Computed values

crystal, symmetry, theory, remark, formation energy from the elements [eV per atom]
HgCd₃Se₄, "I4̄2m, tetragonal", GGA-PBEsol, -, -0.48
Ru₂FeLaSr₂O₉, "P3̄m1, trigonal", vdW-DF-C09, doubtful: it includes the strain energy of another functional's geometry, -2.41